DFT results

| formula | functional | energy relative to the initial configuration [eV] |
|---|---|---|
| defect complex in GaN formed by adding 1 F, 1 N and 1 Si and removing 1 Ga (structure 702406) | PBEsol | -1.21 |
| Si: silicon with 3 N added, in charge state −1, structure 982942 | PBEsol | -0.45 |
| HfO2: polar orthorhombic HfO2 with 1 C, 1 Ti and 1 H added, and 1 Hf removed, in charge state +1, structure 50a7db | PBEsol | -1.30 |
| SiC: 4H-SiC with 3 C added, in charge state +1, structure 2cd7c0 | PBEsol | -1.82 |
| Al2O3: α-Al2O3 with 1 Cl and 1 N added, and 3 O removed, structure 7bf15f | PBEsol | -0.14 |
| MgO: MgO with 1 C and 2 H added, and 1 Mg removed, in charge state +2, structure 1e2c2c | r2SCAN | -6.57 |